{"compound": "SrPt2Zn3", "space_group": "P6/mmm", "method": "r²SCAN", "formation energy per atom [eV atom⁻¹]": -0.7}
{"compound": "TiTa2Se4", "space_group": "C2/m", "method": "SCAN", "remark": "doubtful: it includes the strain energy of another functional's geometry", "formation energy per atom [eV atom⁻¹]": -1.0}
{"compound": "Nb6CoRh", "space_group": "P-4m2", "method": "GGA-PBEsol", "formation energy per atom [eV atom⁻¹]": -0.2}
{"compound": "C3H6Te", "space_group": "P21/c", "method": "rVV10", "formation energy per atom [eV atom⁻¹]": 0.0}
{"compound": "Ge4SSeTe2", "space_group": "Fmm2", "method": "MS-B86bl", "remark": "doubtful: it includes the strain energy of another functional's geometry", "formation energy per atom [eV atom⁻¹]": -0.1}
{"compound": "Ru2PtNiAl4", "space_group": "P4mm", "method": "GGA-PBEsol", "formation energy per atom [eV atom⁻¹]": -0.8}
{"compound": "Zr3Se2", "space_group": "I4/mmm", "method": "r2SCAN+D3(BJ)-ATM", "formation energy per atom [eV atom⁻¹]": -1.2}
{"compound": "YCo2P2", "space_group": "I4/mmm", "method": "HSE", "remark": "doubtful: it includes the strain energy of another functional's geometry", "formation energy per atom [eV atom⁻¹]": -1.0}
{"compound": "InB3N2P2", "space_group": "Pm", "method": "HSE", "remark": "doubtful: it includes the strain energy of another functional's geometry", "formation energy per atom [eV atom⁻¹]": -0.2}
{"compound": "LiIrSn2O6", "space_group": "R3", "method": "HSE", "formation energy per atom [eV atom⁻¹]": -1.4}
{"compound": "NiSnBiSb", "space_group": "Pm", "method": "r²SCAN", "remark": "doubtful: it includes the strain energy of another functional's geometry", "formation energy per atom [eV atom⁻¹]": 0.2}
{"compound": "Zn2Hg2SSe3", "space_group": "R3m", "method": "HSE", "formation energy per atom [eV atom⁻¹]": -0.6}